Cu4Si2SeS5 in Cm | HSE06 | average distance between S and its 4 nearest neighbours 2.267 Å | average distance between Se and its 4 nearest neighbours 2.402 Å
intermetallic TaNbW2 in F-43m, no. 216, Zr_Nb center, 1 out of 8 | MS0 (remark: doubtful: it includes the strain energy of another functional's geometry) | substitution energy E_sub 0.78 eV
CuGaCr4S8 in F-43m, neutral Cu interstitial, 28-atom cell | r2SCAN+rVV10 (remark: not the ground state; doubtful: the moment doesn't fit the electron count, so bands are partly filled on this k-mesh) | total spin magnetic moment of the cell 23.81 μB | largest single-site spin moment (m_max) 2.879 μB
Sn3SiGe4 in Pmm2, In substituting for Sn (next to 2 Ge and 2 Sn), 1 in 12 | r2SCAN | near-Fermi-level density of states (DOS, window half-width ≈ 0.4 eV) 0.107 states/eV per atom
La2ScAlO6 (lanthanum scandium aluminum oxide) in P21/c, no. 14, Lu_Sc center, 1 out of 4 | HISS | theoretical largest spacing between adjacent energy levels near the Fermi level 6.746 eV | theoretical energy gap between occupied and unoccupied states 6.746 eV
intermetallic La5Cu2Bi in I4/mcm, no. 140, Sn_Bi center, 1 out of 4 | r2SCAN+rVV10 | substitution energy E_sub 0.35 eV
Sc6Ru5Sn in C2/m | r2SCAN | unit cell dimension a 8.033 Å | lattice parameter b 13.64 Å | lattice constant c 4.565 Å
CaAl2Te4, (100) film, about 12 Å thick (on the ordered crystal's own axes), with S for the outermost Te | HSE12 | E_vac − E_CBM 3.29 eV
Mg3Y3RhCuZn in P3, no. 143, neutral Rh_Mg center, 27-atom host supercell | optB88-vdW | near-Fermi-level density of states (DOS, window half-width ≈ 0.4 eV) 0.751 states/eV per atom
intermetallic NbIr4Al5 in P4/mmm, no. 123 | PBEsol | near-Fermi-level density of states (DOS, window half-width ≈ 0.4 eV) 0.288 states/eV per atom
CsH2I in Pmmn | PBEsol+D3(BJ) | formation energy -0.94 eV atom⁻¹
intermetallic YRh4Ga6 in P-6m2, no. 187 | r2SCAN+SOC | near-Fermi-level density of states (DOS, window half-width ≈ 0.4 eV) 0.378 states/eV per atom
α-cristobalite SiO2 in P41212, Fe substituting for Si, 12.5% Fe | SCAN+rVV10 | total spin magnetic moment of the cell 4 μB | largest single-site spin moment (m_max) 3.218 μB
shandite-type Pd3Pb2Se2, Sb_Pb center (6-fold site), 1 out of 8 | PBEsol | substitution energy E_sub 0.33 eV
Sr2Cu4SnGe3 (strontium copper tin germanide) in P-4m2, no. 115, neutral Cu_Sn center, 40-atom simulation cell, with respect to the elemental phases | optPBE-vdW (remark: doubtful: it includes the strain energy of another functional's geometry) | defect formation energy 0.21 eV
intermetallic Sr2Ni3, (110) slab, ~9 Å thick, outermost Sr replaced by Ca | HSE06 | near-Fermi-level density of states (DOS, window half-width ≈ 0.2 eV) 0.484 states/eV per atom
wurtzite MgSe, Si_Se center, 1 out of 36 | r2SCAN0 | total spin magnetic moment of the cell 2 μB | largest single-site spin moment (m_max) 0.437 μB
intermetallic Sc2ZrPd3 in P4/mmm, no. 123, neutral B_i center, 24-atom host supercell | HSE06 | near-Fermi-level density of states (DOS, window half-width ≈ 0.4 eV) 0.536 states/eV per atom
Hf2S3Se in P3m1, no. 156 | r2SCAN+D3(BJ) | unit cell dimension a 3.660 Å | lattice constant c 23.85 Å
BaPd2P2 (barium palladium phosphide) in Cmme, no. 67, Pt_Pd center (4-fold site), 1 out of 12 | r2SCAN (remark: doubtful: the cells may differ in a second way, such as a distortion that only some of them made, so their differences needn't come from the stated change) | near-Fermi-level density of states (DOS, window half-width ≈ 0.4 eV) 0.425 states/eV per atom
intermetallic V2CrCo in P4/mmm, no. 123 | PBEsol | cell volume per atom 11.7 A^3/atom
intermetallic Sr2Cu3InSn4 in P-4m2, no. 115, Zn_Cu center (5-fold site), 1 out of 12 | r2SCAN+SOC | near-Fermi-level density of states (DOS, window half-width ≈ 0.4 eV) 0.293 states/eV per atom
NaIrS2 (sodium iridium sulfide) in P-3m1, no. 164, (10-10) slab, 9.4 Å thick | HSEsol | E_vac − E_CBM 4.26 eV
BaCuAs (barium copper arsenide) in P213, no. 198, Ca_Ba center, 1 out of 16 | r2SCAN | theoretical largest spacing between adjacent energy levels near the Fermi level 0.921 eV | theoretical energy gap between occupied and unoccupied states 0.921 eV
Ti4MnSe8 (titanium manganese selenide) in F-43m, no. 216, (001) slab, 5.2 Å thick | PBEsol | near-Fermi-level density of states (DOS, window half-width ≈ 0.2 eV) 0.791 states/eV per atom | DOS spin polarization near E_F 64.68 % | largest single-site spin moment (m_max) 4.098 μB
Sr2AuAl in R3m | r2SCAN | unit cell dimension a 4.518 Å | lattice constant c 24.41 Å
intermetallic MgLa2Zn in Fm-3m, no. 225 | PET-MAD-S 1.6 (machine-learned potential) | isotropic shear modulus μ (Hill approximation) 10.54 GPa | E_VRH 28.71 GPa | elastic tensor component C11 39.17 GPa | elastic tensor component C12 32.43 GPa | elastic tensor component C44 21.52 GPa | polycrystalline Poisson's ratio ν (Hill average) 0.362
(100) intermetallic BaSr2Pd2 surface in Cmc21, no. 36, 8.9 Å thick | r2SCAN | surface energy σ 0.61 J m⁻²
SrPdGe3 (strontium palladium germanide) in I4mm, no. 107, neutral v_Sr center, 25-atom host supercell | PBEsol | near-Fermi-level density of states (DOS, window half-width ≈ 0.4 eV) 0.373 states/eV per atom
(10-10) intermetallic La3ZnIn2 surface in P-3m1, no. 164, 9.4 Å thick | LDA (remark: doubtful: it includes the strain energy of another functional's geometry) | surface energy σ 0.94 J m⁻²
Ba2SrRu3O9 (barium strontium ruthenium oxide) in R-3m, no. 166 | SevenNet-0 (machine-learned potential) | isotropic shear modulus μ (Hill approximation) 25.82 GPa | E_VRH 71.49 GPa | elastic tensor component C11 155.1 GPa | elastic tensor component C12 84.06 GPa | elastic tensor component C13 71.24 GPa | elastic tensor component C33 164.1 GPa
Ti3NTe in Cmcm, no. 63, W_Ti center (site 2 of 2), 1 out of 18 | HSE06 | substitution energy E_sub 2.09 eV